DFT results

YZrSbO6 in P-31m, No. 162; MACE-MPA-0 (machine-learned potential); modulus of rigidity (Hill average) 54.38 GPa; VRH Young's modulus 140.6 GPa; maximum zone-centre vibrational frequency of the computational cell 674.9 cm-1; relative energy E_rel (reference: P312 ordering) 27.01 meV/atom; Poisson's ratio from the Hill-averaged bulk and shear moduli 0.292; polycrystalline longitudinal sound velocity 5.956 km s⁻¹